First-principles data

Crystal	Space group	System	Theory	Remark	γ_surf [J m-2]
Cd2ZnSe3	Cmc21, no. 36	(110) surface plane, 4.1 Å thin film	HSE06	-	0.23
MgScHf	P4/nmm, no. 129	(100) surface plane, 9.5 Å thin film	PBEsol	-	1.45
TiRhCuSn	F-43m, no. 216	(110) surface plane, 4.4 Å thin film	optB88-vdW	doubtful: it includes the strain energy of another functional's geometry	1.26
CaMnSb2	P4/nmm, no. 129	(100) surface plane, 10.7 Å thin film	HSE06	not the ground state; doubtful: it includes the strain energy of another functional's geometry	0.93
Hf4RhPd	Cmmm, no. 65	(100) surface plane, 6.9 Å thin film	HSE06	doubtful: it includes the strain energy of another functional's geometry	1.95
Sc3ZnGa3Ge2	P-62m, no. 189	(10-10) surface plane, 17.6 Å thin film	r2SCAN+D3(BJ)	-	1.30
ScAg3Zn2	P63/mmc, no. 194	(10-10) surface plane, 3.9 Å thin film	r2SCAN	-	1.16
ScZr2Bi	Cmcm, no. 63	(001) surface plane, 6.4 Å thin film	PBEsol	-	1.48
ZrTa5C6	Cmmm, no. 65	(010) surface plane, 13.4 Å thin film	PET-MAD-S 1.6 (machine-learned potential)	-	1.58
strontium zinc oxide	Pnma, no. 62	(010) surface plane, 6.6 Å thin film	HSE06	-	0.89
Ti3In	Fm-3m, no. 225	(110) surface plane, 4.6 Å thin film	r2SCAN	doubtful: the cells may differ in a second way, such as a distortion that only some of them made, so their differences needn't come from the stated change	1.64
Fe5Pd7	C2/m	(100) surface, 19.8 Å film	r2SCAN+rVV10	doubtful: it includes the strain energy of another functional's geometry	2.49
Ag3SeF2	Immm, no. 71	(010) surface plane, 5.2 Å thin film	r2SCAN	-	0.36
Y4Ga2N	I4/mmm, no. 139	(001) surface plane, 14.8 Å thin film	PBEsol	-	0.77
MgPb2SSe2	Imm2, no. 44	(100) surface plane, 4.1 Å thin film	PBEsol	-	0.32
Sc3TiIr4	P4/mmm	(110) surface, 8.7 Å film	HSE06	doubtful: it includes the strain energy of another functional's geometry	2.13
Pt2Cu5Ge	Pbam	(100) surface, 7.9 Å film	PBEsol	-	1.83
TiAl8	I4/mmm, no. 139	(110) surface plane, 12.2 Å thin film	r2SCAN	-	1.06
Ga2NP	Cm, no. 8	(010) surface plane, 7.0 Å thin film	r2SCAN	-	0.68
LiMoOsAl	F-43m, no. 216	(110) surface plane, 4.3 Å thin film	HSE06	doubtful: it includes the strain energy of another functional's geometry	2.40
ordered Mn2Ga0.5Al0.5	Cmmm, no. 65	(100) surface plane, 5.8 Å thin film	PBEsol	doubtful	2.31
InCu3O2	Cmce, no. 64	(110) surface plane, 6.9 Å thin film	SevenNet-l3i5 (machine-learned potential)	-	0.54
Ti3V2N4	C2/m, no. 12	(001) surface plane, 12.4 Å thin film	BEEF-vdW	doubtful: it includes the strain energy of another functional's geometry	2.49
Ba2Cu3O5	Cmmm, no. 65	(100) surface plane, 5.9 Å thin film	PBEsol	-	0.70
Ti3Mo2Co	P4/mmm, no. 123	(110) surface plane, 8.7 Å thin film	r2SCAN	doubtful	2.35
VW2GeSi5	Fmm2, no. 42	(010) surface plane, 20.4 Å thin film	SG4	doubtful: it includes the strain energy of another functional's geometry	2.73
Ca2PbSnO6	P21/c	(010) surface, 11.6 Å film	r2SCAN	-	1.28
Au2Ag3In2	C2/m, no. 12	(100) surface plane, 9.6 Å thin film	PBEsol	-	0.89
ordered W0.5Mo0.5Si0.5Ge1.5	Cm, no. 8	(010) surface plane, 9.8 Å thin film	HSEsol	doubtful: it includes the strain energy of another functional's geometry	2.67
ScHfRuCo	P4mm, no. 99	(110) surface plane, 8.9 Å thin film	r2SCAN	doubtful	2.25
ScHfCo2	P4/mmm, no. 123	(110) surface plane, 6.6 Å thin film	HSE06	doubtful: it includes the strain energy of another functional's geometry	2.03
Ag5Cu	Cm, no. 8	(010) surface plane, 5.6 Å thin film	r2SCAN	-	1.11